DFT results

We ran r²SCAN+rVV10 on a free-standing (110) slab of tetragonal (P42/nmc) HfO2 with 8 cation layers (orientation given for a 3.6 × 3.6 × 5.2 Å bulk cell, each surface carrying 2 adsorbed H2O per 26 Å²) (remark: not checked against measurements; it may have no barrier to the lower form; only metastable) and found that its effective co-ordination number of cation layer 1, counting inwards from each face and averaging the two is 7.7, its effective co-ordination number of cation layer 2, counting inwards from each face and averaging the two is 6.3, its effective co-ordination number of cation layer 3, counting inwards from each face and averaging the two is 6.9 and its effective co-ordination number of cation layer 4, counting inwards from each face and averaging the two is 6.75.

We ran r²SCAN+rVV10 on a free-standing ZrO2 slab (parent phase: monoclinic P21/c, orientation: (100), cation layers: 2) (adsorbate-free) (remark: not checked against measurements) and found that its effective co-ordination number of cation layer 1, counting inwards from each face and averaging the two is 5.1.